Calculated properties

WC predicts that a (100)-oriented Al1 Bi1 W1 surface (I4mm, tetragonal) (thickness t = 8.8 Å) has a work function φ of 3.9 eV.

r²SCAN predicts that Cr1 La4 O12 W1 (Amm2, orthorhombic) (remark: doubtful) has a hole effective mass (harmonic mean over directions) of 2.232 m0.

GGA-PBEsol gives substitutional Au on the Ag site (Au(Ag)) (site 2 of 2) in Ag3 O4 (P2₁/c, monoclinic) (doped with 8.33% gold) (remark: doubtful) a density of states within about 0.4 eV of the Fermi energy of 0.410 states/eV per atom.

GGA-PBE gives a slab cut parallel to the (001) plane of Mn1 O4 Sr2 (around 12 Å in thickness) (remark: not the ground state) a largest atomic spin magnetic moment of 2.618 μ_B.

GGA-PBEsol predicts that a (112̄0)-oriented Cd1 Sb2 Sn1 surface (P3m1, trigonal) (thickness t = 9.2 Å) has a calculated minimum direct band gap of 0.393 eV.

GGA-PBE predicts that N3 Sc2 Y1 (Immm, orthorhombic) (remark: without LO-TO splitting) has a highest Γ-point phonon frequency of 536 cm-1.

GGA-PBEsol gives a (112̄0)-oriented Co1 La2 Ni1 surface (R3m, rhombohedral) (thickness t = 6.0 Å) (remark: doubtful: it includes the strain energy of another functional's geometry) a γ_surf of 1.4 J/m^2.

PBE+D3(BJ) predicts that Mg3Zn2O5 (Immm) (remark: doubtful: it includes the strain energy of another functional's geometry) has a formation energy per atom of -2.2 eV per atom.

rev-vdW-DF2 predicts that substitutional I on the Te site (I(Te)) (next to 3 Sc) in Ge2 Sc2 Te5 (P3̄m1, trigonal) (1 in every 20 substituted) has a substitutional energy of -0.3 eV.

PET-OMAD-S (machine-learned potential) gives substitutional Se on the Te site (Se(Te)) in S3 Te1 (Im3̄m, cubic) (1 in every 8 substituted) a substitutional energy of 0.1 eV.

GGA-PBEsol predicts that substitutional Pt on the Au site (Pt(Au)) in A15 Ti₃Au (1 in every 8 substituted) has a substitutional energy of -1.0 eV.

GGA-PBEsol gives a slab cut parallel to the (101) plane of Co1 Sn2 (around 8 angstroms thick, outermost tin swapped out for scandium) a density of states within about 0.2 eV of the Fermi energy of 0.760 states/eV per atom.

optB88-vdW predicts that a neutral native Si interstitial (Siᵢ) in Ni1 Si2 (Fm3̄m, cubic) (24-atom supercell) has a density of states within about 0.4 eV of the Fermi energy of 0.318 states/eV per atom.

HSE gives Cr substituting for Nb in NbWSe4 (P-6m2) (1 in 4) a total magnetization of the cell of 2.819 μ_B and a largest atomic spin magnetic moment of 2.857 μ_B.

PET-OMat-S (machine-learned potential) predicts that CdHgSTe (R3m) has a single-crystal elastic constant C44 of 7.28 GPa, an isotropic Poisson ratio (VRH) of 0.375, a longitudinal sound velocity v_l (polycrystalline) of 2.881 km/s, a polycrystalline transverse sound velocity of 1.287 km/s and a θ_D from the mean sound velocity of 136.8 K.

r²SCAN predicts that a (112̄0)-oriented Mo1 Ru1 surface (P6̄m2, hexagonal) (thickness t = 5.5 Å) has a mean distance to the closest neighbouring atom of 2.569 Å, a geometric slab thickness excluding atomic radii of 3.765 Å and a shortest interatomic distance of 2.558 Å.

WC gives a (010)-oriented Ga1 In2 P3 surface (Imm2, orthorhombic) (thickness t = 18.2 Å) (remark: doubtful: it includes the strain energy of another functional's geometry) a γ_surf of 0.7 J/m^2.

PBE+D3(BJ) gives the (11-20) surface of Ga2AsSb (P3m1) (4.2 Å film) an electron affinity χ of 3.7 eV.

GGA-PBEsol gives vacancy-ordered double perovskite Cs₂WCl₆ (Fm3̄m, cubic) (remark: doubtful) a density of states within about 0.4 eV of the Fermi energy of 0.789 states/eV per atom.

GGA-PBE gives zinc-blende InBi (remark: doubtful) a density of states within about 0.2 eV of the Fermi energy of 0.118 states/eV per atom.

PBE+rVV10L predicts that a two-dimensional (2D) nanosheet of S1 Se5 Sn3 (R3, rhombohedral) (2-layer-thick film) (remark: doubtful) has an electron affinity χ of 5.4 eV.

GGA-PBEsol predicts that Mn1 Te2 Zn1 (R3m, rhombohedral) (remark: not the ground state) has a formation energy per atom of -0.1 eV per atom.

GGA-PBEsol predicts that a (001)-oriented Ag1 As1 Fe1 surface (P4/nmm, tetragonal) (thickness t = 6.0 Å) (remark: doubtful) has a mean distance to the closest neighbouring atom of 2.487 Å, a geometric slab thickness excluding atomic radii of 3.825 Å and a shortest interatomic distance of 2.375 Å.

r2SCAN+rVV10 gives a neutral Si vacancy (V(Si)) in O3 Si1 Zn1 (C2/m, monoclinic) (30-atom supercell, referenced to the pure elements) (remark: doubtful: it includes the strain energy of another functional's geometry) a defect formation enthalpy ΔH_f of 13.8 eV.